{"formula": "ScHf2Ni9", "sg": "No. 166", "xc": "r2SCAN", "field gradient Vzz (Sc) [×10²¹ V/m²]": 2.87, "field gradient's asymmetry (Sc)": 0.00, "quadrupole coupling size (Sc) [MHz]": 15.3, "highest NQR line (Sc) [MHz]": 3.27, "field gradient Vzz (Hf) [×10²¹ V/m²]": 5.69, "field gradient's asymmetry (Hf)": 0.00}
{"formula": "CaNiRhGa2", "sg": "No. 119", "xc": "r2SCAN", "field gradient Vzz (Ca) [×10²¹ V/m²]": -2.24, "field gradient's asymmetry (Ca)": 0.00, "quadrupole coupling size (Ca) [MHz]": 2.21, "highest NQR line (Ca) [MHz]": 0.473, "field gradient Vzz (Ni) [×10²¹ V/m²]": 0.22, "field gradient's asymmetry (Ni)": 0.00}
{"formula": "gallium(III) selenide", "sg": "No. 178", "xc": "r2SCAN+rVV10", "field gradient Vzz (Ga) [×10²¹ V/m²]": -5.17, "field gradient's asymmetry (Ga)": 0.50, "quadrupole coupling size (Ga) [MHz]": 21.4, "highest NQR line (Ga) [MHz]": 11.1}
{"formula": "MoPt2Ge2Si", "sg": "No. 26", "xc": "r2SCAN", "field gradient Vzz (Mo) [×10²¹ V/m²]": -2.63, "field gradient's asymmetry (Mo)": 0.73, "quadrupole coupling size (Mo) [MHz]": 1.40, "highest NQR line (Mo) [MHz]": 0.388, "field gradient Vzz (Si) [×10²¹ V/m²]": -3.63, "field gradient's asymmetry (Si)": 0.73}
{"formula": "LiTlAgBr3", "sg": "No. 11", "xc": "r2SCAN+rVV10", "field gradient Vzz (Li) [×10²¹ V/m²]": 0.024, "field gradient's asymmetry (Li)": 0.84, "quadrupole coupling size (Li) [MHz]": 0.023, "highest NQR line (Li) [MHz]": 0.013, "field gradient Vzz (Tl) [×10²¹ V/m²]": 5.30, "field gradient's asymmetry (Tl)": 0.52}
{"formula": "Sr3Pd2Pt2Ga4", "sg": "No. 164", "xc": "r2SCAN", "field gradient Vzz (Pd) [×10²¹ V/m²]": 3.91, "field gradient's asymmetry (Pd)": 0.00, "quadrupole coupling size (Pd) [MHz]": 62.5, "highest NQR line (Pd) [MHz]": 18.7}
{"formula": "BaSrSi", "sg": "Pnma", "xc": "r2SCAN", "field gradient Vzz (Ba) [×10²¹ V/m²]": 5.34, "field gradient's asymmetry (Ba)": 0.97, "quadrupole coupling size (Ba) [MHz]": 30.5, "highest NQR line (Ba) [MHz]": 17.5, "field gradient Vzz (Sr) [×10²¹ V/m²]": 3.21, "field gradient's asymmetry (Sr)": 0.05}
{"formula": "Sb4O5Br2", "sg": "No. 14", "xc": "r2SCAN", "field gradient Vzz (Br) [×10²¹ V/m²]": 12.8, "field gradient's asymmetry (Br)": 0.37, "quadrupole coupling size (Br) [MHz]": 95.8, "highest NQR line (Br) [MHz]": 49.0}
{"formula": "RuPd3Al4", "sg": "No. 123", "xc": "r2SCAN", "field gradient Vzz (Ru) [×10²¹ V/m²]": 5.23, "field gradient's asymmetry (Ru)": 0.00, "quadrupole coupling size (Ru) [MHz]": 58.2, "highest NQR line (Ru) [MHz]": 17.5}
{"formula": "Ti3Rh2Pd3", "sg": "No. 189", "xc": "r2SCAN", "field gradient Vzz (Ti) [×10²¹ V/m²]": 2.67, "field gradient's asymmetry (Ti)": 0.42, "quadrupole coupling size (Ti) [MHz]": 15.9, "highest NQR line (Ti) [MHz]": 3.36, "field gradient Vzz (Rh) [×10²¹ V/m²]": 3.10, "field gradient's asymmetry (Rh)": 0.00}
{"formula": "PbFCl-type yttrium oxychloride", "xc": "r2SCAN", "field gradient Vzz (Y) [×10²¹ V/m²]": 6.39, "field gradient's asymmetry (Y)": 0.00, "field gradient Vzz (O) [×10²¹ V/m²]": 0.35, "field gradient's asymmetry (O)": 0.00, "quadrupole coupling size (O) [MHz]": 0.215, "highest NQR line (O) [MHz]": 0.065}
{"formula": "Cs3FeO3", "sg": "P21/c", "xc": "r2SCAN+U", "field gradient Vzz (Fe) [×10²¹ V/m²]": 8.25, "field gradient's asymmetry (Fe)": 0.25}
{"formula": "LaAm5N6", "sg": "No. 12", "xc": "r2SCAN", "field gradient Vzz (La) [×10²¹ V/m²]": 1.99, "field gradient's asymmetry (La)": 0.84, "quadrupole coupling size (La) [MHz]": 9.92, "highest NQR line (La) [MHz]": 1.97}
{"formula": "Li6CuCl8", "sg": "No. 139", "xc": "r2SCAN+U", "field gradient Vzz (Cu) [×10²¹ V/m²]": -19.0, "field gradient's asymmetry (Cu)": 0.00, "quadrupole coupling size (Cu) [MHz]": 101, "highest NQR line (Cu) [MHz]": 50.5}
{"formula": "TlBH4", "sg": "F-43m", "xc": "r2SCAN", "field gradient Vzz (Tl) [×10²¹ V/m²]": 0.00, "field gradient Vzz (B) [×10²¹ V/m²]": 0.00, "field gradient Vzz (H) [×10²¹ V/m²]": 1.76, "field gradient's asymmetry (H)": 0.00, "quadrupole coupling size (H) [MHz]": 0.122, "highest NQR line (H) [MHz]": 0.091}
{"formula": "ZrGeAs", "sg": "No. 62", "xc": "r2SCAN", "field gradient Vzz (Zr) [×10²¹ V/m²]": 2.97, "field gradient's asymmetry (Zr)": 0.91, "quadrupole coupling size (Zr) [MHz]": 12.7, "highest NQR line (Zr) [MHz]": 3.40, "field gradient Vzz (Ge) [×10²¹ V/m²]": -18.0, "field gradient's asymmetry (Ge)": 0.00}
{"formula": "TaNbVW", "sg": "Pmmm", "xc": "r2SCAN", "field gradient Vzz (Ta) [×10²¹ V/m²]": 14.6, "field gradient's asymmetry (Ta)": 0.84, "quadrupole coupling size (Ta) [MHz]": 1117, "highest NQR line (Ta) [MHz]": 221, "field gradient Vzz (Nb) [×10²¹ V/m²]": -6.51, "field gradient's asymmetry (Nb)": 0.46}
{"formula": "MgIrPt2", "sg": "No. 65", "xc": "r2SCAN", "field gradient Vzz (Mg) [×10²¹ V/m²]": 1.13, "field gradient's asymmetry (Mg)": 0.19, "quadrupole coupling size (Mg) [MHz]": 5.42, "highest NQR line (Mg) [MHz]": 1.61}
{"formula": "V3CrMn4", "sg": "No. 123", "xc": "r2SCAN", "field gradient Vzz (Cr) [×10²¹ V/m²]": -1.80, "field gradient's asymmetry (Cr)": 0.00, "quadrupole coupling size (Cr) [MHz]": 6.53, "highest NQR line (Cr) [MHz]": 3.26}
{"formula": "CaAgGa2Al", "sg": "No. 119", "xc": "r2SCAN", "field gradient Vzz (Ca) [×10²¹ V/m²]": 0.86, "field gradient's asymmetry (Ca)": 0.00, "quadrupole coupling size (Ca) [MHz]": 0.848, "highest NQR line (Ca) [MHz]": 0.182, "field gradient Vzz (Ag) [×10²¹ V/m²]": -1.97, "field gradient's asymmetry (Ag)": 0.00}
{"formula": "Sr2SiSe2S2", "sg": "P21/m", "xc": "r2SCAN+rVV10", "field gradient Vzz (Si) [×10²¹ V/m²]": 0.94, "field gradient's asymmetry (Si)": 0.48, "field gradient Vzz (S) [×10²¹ V/m²]": 9.14, "field gradient's asymmetry (S)": 0.07, "quadrupole coupling size (S) [MHz]": 15.3, "highest NQR line (S) [MHz]": 7.68}
{"formula": "KAgNpBr6", "sg": "No. 163", "xc": "r2SCAN+U", "field gradient Vzz (Br) [×10²¹ V/m²]": -11.0, "field gradient's asymmetry (Br)": 0.71, "quadrupole coupling size (Br) [MHz]": 82.0, "highest NQR line (Br) [MHz]": 44.3}
{"formula": "La2N2Te", "sg": "No. 15", "xc": "r2SCAN", "field gradient Vzz (La) [×10²¹ V/m²]": -9.62, "field gradient's asymmetry (La)": 0.80, "quadrupole coupling size (La) [MHz]": 47.9, "highest NQR line (La) [MHz]": 9.57, "field gradient Vzz (N) [×10²¹ V/m²]": 5.04, "field gradient's asymmetry (N)": 0.20}
{"formula": "YFe4Ge6", "sg": "No. 121", "xc": "r2SCAN", "field gradient Vzz (Y) [×10²¹ V/m²]": 8.96, "field gradient's asymmetry (Y)": 0.26, "field gradient Vzz (Fe) [×10²¹ V/m²]": 4.09, "field gradient's asymmetry (Fe)": 0.37}